DFT results

We ran RPBE//rev-vdW-DF2 on CH₃C(CH)N* on Ni(111) (remark: the same calculation in rev-vdW-DF2 missed its lab check) and found that its reaction energy to form it from the gases CH₄, NH₃ and H₂ is 4.47 eV.
When AlHF* on Mo(110) is calculated with rev-vdW-DF2 (remark: this method missed its lab check; some starts fell apart, so it may be short-lived), the E_form (ref. Al(s), HF(g)) is -2.85 eV.
When Ti(cyclo[CCHCHCHCH])Cp adsorbed on Si-terminated C49-TiSi2(021) (axes a < c < b) is calculated with rev-vdW-DF2 (remark: this method missed its lab check), the formation energy referenced to solid Ti and gas-phase CH₄ and H₂ is 8.07 eV.
When Al(N(CH₃)₂)3I on Al-terminated Al₃Ti(110) is calculated with r2SCAN+rVV10//rev-vdW-DF2 (remark: the same calculation in rev-vdW-DF2 missed its lab check), the formation energy relative to Al(s), CH₄(g), NH₃(g), HI(g) and H₂(g) is 1.74 eV.